Computed values

We ran r2SCAN meta-GGA on LiCa₂CuN₂ (space group P4₂/mnm) and found that its ΔH_f is -0.76 eV/atom. We ran r2SCAN+rVV10 on Ba₃LaO₄ (space group R3̄m) and found that its ΔH_f is -2.92 eV/atom.